Simulation summary

Q: What does r²SCAN give for a (01$\bar{1}$8) slab of rhombohedral NaNbO$_{3}$ (R$\bar{3}$c)?
A: The surface energy γ is 0.99 J m-2.

Task: estimate the r²SCAN result for a (10$\bar{1}$3) slab of trigonal BaCu$_{2}$SnSe$_{4}$ (P3$_{1}$21) (remark: may be polar).
Answer: surface energy γ 0.47 J m-2

Q: What does r2SCAN+rVV10 give for a (1 1 0) slab of monoclinic Tl$_{3}$AgTe$_{2}$ (P2$_{1}$/c)?
A: The surface energy γ is 0.31 J m-2.

Q: What does r²SCAN give for a (1 1 0) slab of cubic Ca$_{5}$Ir$_{6}$O$_{18}$ (Im$\bar{3}$) (remark: perhaps lowered by a distortion)?
A: The surface energy γ is 0.85 J m-2.

Q: What does PBEsol give for the (110) surface of WGeAs (C2/m)?
A: The surface energy γ is 1.68 J m-2.

Task: estimate the r²SCAN result for a (21$\bar{3}$0) slab of hexagonal SrLa$_{4}$Si$_{3}$O$_{13}$ (P6$_{3}$).
Answer: surface energy γ 1.38 J m-2

Task: estimate the r²SCAN result for a (1 3 1) slab of orthorhombic Fe$_{2}$CoB$_{2}$ (Cmmm).
Answer: surface energy γ 2.56 J m-2

Q: What does r²SCAN give for the (10-11) surface of Mo3S4 (R-3)?
A: The surface energy γ is 0.44 J m-2.

Task: estimate the r²SCAN result for a (0 3 1) slab of monoclinic Rb$_{4}$HfO$_{4}$ (P2$_{1}$/c) (remark: perhaps lowered by a distortion).
Answer: surface energy γ 0.37 J m-2

Task: estimate the r²SCAN result for a (1 0 3) slab of orthorhombic VFe$_{2}$AlB$_{4}$ (Pmmm).
Answer: surface energy γ 2.27 J m-2

Task: estimate the r²SCAN result for a (0 0 1) slab of tetragonal Cs$_{2}$Rb$_{4}$O (I4/mmm).
Answer: surface energy γ 0.07 J m-2

Q: What does r²SCAN give for a (11$\bar{2}$0) slab of rhombohedral CdZnTeSe (R3m)?
A: The surface energy γ is 0.33 J m-2.

Task: estimate the r2SCAN+rVV10 result for a (0 1 1) slab of orthorhombic TlIn$_{2}$GaSe$_{4}$ (I222).
Answer: surface energy γ 0.28 J m-2

Task: estimate the PBEsol result for a (1 0 0) slab of orthorhombic Ca$_{3}$Ni$_{4}$Si$_{4}$ (Immm) (spin polarization neglected).
Answer: surface energy γ 1.30 J m-2

Task: estimate the r2SCAN+rVV10 result for a (2 0 1) slab of monoclinic In$_{2}$HfS$_{3}$ (P2$_{1}$/m).
Answer: surface energy γ 0.34 J m-2

Task: estimate the r2SCAN+rVV10 result for a (0 2 1) slab of orthorhombic La$_{3}$GaTe$_{6}$ (Cmc2$_{1}$).
Answer: surface energy γ 0.48 J m-2